Calculated properties

crystal; symmetry; case; functional; remark; result; lab value
Cd5Tl2Se8; I-4m2; -; r2SCAN+rVV10; -; bulk modulus K 40 GPa; -
ordered Mg0.5Cd0.5Se; Pna2_1; -; r2SCAN+rVV10; -; volume per atom 27.1 Å³/atom; -
Zr5HfN5; C2/m; interstitial Cl atom; DFT (r2SCAN); with one N atom pushed out of its site; relaxation volume of one Cl interstitial 12.9 Å3; -
rock-salt zirconium carbide; -; -; DFT (r2SCAN); -; "crystal density 6.56 g/cc; energy relative to competing phases -20 meV atom⁻¹; cohesion energy 7.65 eV/atom; D(EF) 0.13 per eV per atom"; density 6730 kg/m³, or 6.73 g/cm³, cohesive energy 7.79 eV per atom (NaCl type)
(51-1)-oriented InIr surface; C2/m; -; DFT (r2SCAN); -; work function φ 4.68 eV; -
Mg2SnGeN4; Pmn21; interstitial Na; the study of a defect (r2SCAN, against HSE06's band edges); -; "formation energy of the defect with the Fermi level at mid-gap, under growth conditions that favour it 1.88 eV; formation energy of the interstitial with the Fermi level at midgap, referenced to the pure element 1.28 eV"; -
HgMg2Se3; I-4m2; -; r2SCAN+rVV10; -; "crystal density 5.00 g/cc; energy relative to competing phases 31 meV atom⁻¹; cohesion energy 3.11 eV/atom"; -
(110)-oriented GaAg2Te3 surface; Cc; -; DFT (r2SCAN); -; surface energy γ 0.27 J m⁻²; -